## ScZrZn<sub>2</sub> intermetallic (space group P4/mmm), (110)-oriented surface, 11.5 Å thick
HSEsol+SOC results
WF: 3.98 eV

## Zn4P6N12O (space group I-43m), Ga substituting for Zn, 1 in 8
PBEsol results
total spin moment per cell: 1 μB
maximum atom-resolved spin moment: 0.173 μB

## stannite Cu2CdSnSe4 (space group I-42m), Ir substituting for Cu, 1 in 8
r2SCAN results
remark: doubtful: the moment doesn't fit the electron count, so bands are partly filled on this k-mesh
total spin moment per cell: 1.037 μB
maximum atom-resolved spin moment: 0.467 μB

## V<sub>3</sub>Cu intermetallic (space group Cmmm)
vdW-DF-C09 results
average DOS within approximately ±0.2 eV of the Fermi level: 0.927 states/eV per atom
average Fermi velocity: 3.242 10⁵ m/s

## Ge1 Mg6 Si3 (space group Amm2)
LAK results
remark: doubtful: it includes the strain energy of another functional's geometry
mixing energy relative to Mg<sub>3</sub>Si<sub>2</sub> and Mg<sub>3</sub>Ge<sub>2</sub> in the P4/mbm structure: 3.305 meV/atom

## Sr<sub>2</sub>Ni<sub>3</sub>Pd<sub>3</sub>Sn intermetallic (space group P1)
HSE06 results
average DOS within approximately ±0.4 eV of the Fermi level: 0.304 states/eV per atom
mixing energy relative to Sr<sub>2</sub>Pd<sub>6</sub>Sn and Sr<sub>2</sub>Ni<sub>6</sub>Sn in the C2/m structure: 9.310 meV/atom

## barium calcium oxide (BaCa<sub>3</sub>O<sub>4</sub>) (space group Pm-3m)
HSE06 results
theoretical density: 4.160 g/cm^3
mean nearest-neighbour distance: 2.522 angstrom
a: 5.044 angstrom
average nearest-neighbor distance around Ba (CN = 6): 2.522 angstrom
average nearest-neighbor distance around Ca (CN = 6): 2.522 angstrom

## Cd5 S1 Te4(100) (space group I-4m2), 4.5 Å thick
HSE12s results
calculated band gap E<sub>g</sub>: 2.41 eV

## cadmium tin bromide (Cd<sub>2</sub>SnBr<sub>6</sub>) (space group C2/m), freestanding sheet, 2-layer
rVV10 results
ionization energy: 6.47 eV

## C2 Ge1 Hf4 Si1 (space group P-6m2)
HSE06 results
average DOS within approximately ±0.2 eV of the Fermi level: 0.273 states/eV per atom

## CaMg2Zn9 (space group C2/m)
r2SCAN+SOC results
average DOS within approximately ±0.4 eV of the Fermi level: 0.263 states/eV per atom

## Pd2FePt3Co2Ni2 (space group I4mm)
PBEsol+DMFT results
maximum PM-phase persistent d-shell moment: 2.607 μB
maximum equal-time d-shell moment: 2.832 μB

## VSn (space group I4/mmm), (001) surface, 14.8 Å film
r2SCAN results
surface energy: 0.64 J m⁻²

## WRh intermetallic (space group P4/mmm), (110)-oriented surface, 11.6 Å thick
LDA results
average DOS within approximately ±0.2 eV of the Fermi level: 0.816 states/eV per atom

## Cu<sub>2</sub>Pd<sub>5</sub> intermetallic (space group C2/m)
r2SCAN results
average nearest-neighbor distance around Pd (CN = 12): 2.717 angstrom

## 2H-WTe2 (space group P63/mmc), Sn substituting for Te, 1 in 16
rVV10 results
ΔE<sub>sub</sub>: 1.98 eV

## MnPt6Ni5 (space group P2/m), (001) surface, 6.5 Å film
PBEsol results
surface energy: 2.01 J m⁻²

## yttrium scandium indium nitride (YSc<sub>2</sub>In<sub>3</sub>N<sub>6</sub>) (space group P4/mmm), point defect Sr<sub>Y</sub>, substituted fraction x = 1/4
r2SCAN results
remark: doubtful: the moment doesn't fit the electron count, so bands are partly filled on this k-mesh
total spin moment per cell: 0.538 μB
maximum atom-resolved spin moment: 0.061 μB

## gallium aluminum arsenide (Ga<sub>4</sub>AlAs<sub>5</sub>) (space group I-4), (100)-oriented surface, 9.0 Å thick
MACE-MPA-0 (machine-learned potential) results
surface energy: 0.85 J m⁻²

## Mg<sub>5</sub>Pd<sub>6</sub>Sn intermetallic (space group P2/m), (001)-oriented surface, 19.9 Å thick
r2SCAN results
WF: 4.17 eV

## manganese cobalt oxide (Mn<sub>2</sub>CoO<sub>6</sub>) (space group C2/m)
HSE06 results
remark: not the ground state
total magnetic moment per atom: 0.78 μB per atom

## V5Al2C3 (space group R-3m), neutral V vacancy (site 3 of 3), 40-atom cell
HSE06 results
average DOS within approximately ±0.4 eV of the Fermi level: 0.328 states/eV per atom

## B1 Se2 Ta2, freestanding sheet
TASK results
WF: 5.10 eV

## monoclinic Mo2ReSe6 (space group No. 8), 2D form, 1L nanosheet
HSE06+D3(BJ) results
WF: 4.18 eV

## strontium bismuth selenide (Sr<sub>3</sub>Bi<sub>2</sub>Se<sub>6</sub>) (space group R-3m), neutral point defect V<sub>Se</sub> (next to 6 Sr), pure-element reservoirs, 33-atom supercell
r2SCAN+D4 results
remark: doubtful: it includes the strain energy of another functional's geometry
formation enthalpy: 5.10 eV

## BN (space group F-43m)
HSE06 results
a: 3.598 angstrom
theoretical density: 3.539 g/cm^3
mean nearest-neighbour distance: 1.558 angstrom
average nearest-neighbor distance around B (CN = 4): 1.558 angstrom
experiment: a = 3.616 Å (cubic, 300 K), density = 3.49 g/cm³ (cubic, polycrystal, compact pressed at 2440 C, no residual graphitic BN, water immersion)

## Mo3 S6 Se2 W1 (space group Imm2)
HISS results
calculated widest gap in the density of states around E<sub>F</sub>: 1.157 eV
calculated HOMO-LUMO energy gap ΔE<sub>HL</sub>: 1.157 eV

## NbOBr3 (space group P-421m), neutral Br vacancy (1-fold site), 40-atom cell
TASK results
total spin moment per cell: 0.997 μB
maximum atom-resolved spin moment: 0.524 μB

## indium selenide (InSe) (space group C2/m)
sX-LDA results
calculated band gap E<sub>g</sub>: 0.76 eV
experiment: InSe (phase not stated): band gap = 1.3 eV (300 K)

## cesium rubidium lanthanum oxide (CsRbLa<sub>2</sub>O<sub>4</sub>) (space group P-6m2), (11-20)-oriented surface, 5.6 Å thick
SevenNet-l3i5 (machine-learned potential) results
surface energy: 0.57 J m⁻²

## zinc tin oxide (ZnSnO<sub>3</sub>) (space group Pnc2), (010)-oriented surface, 3.9 Å thick
PBEsol results
surface energy: 1.25 J m⁻²

## Mg<sub>14</sub>GaSn intermetallic (space group P-6m2)
r2SCAN+rVV10 results
average DOS within approximately ±0.4 eV of the Fermi level: 0.392 states/eV per atom